DFT results

amorphous SiO₂ with 4.1 OH/nm², MoO2Cl2 adsorbed on a full inhibitor layer of trimethoxy(phenyl)silane (bound by SiPh(OMe)3 + H* → SiC8H11O2* + CH4O; 2.1 per nm²), 1.45 nm² cell; ωB97M-V//r2SCAN+rVV10 (remark: not checked against measurements; one patch of a glass that a learned potential made; the slab has a lower form); molecular adsorption energy (negative if bound): -0.80 eV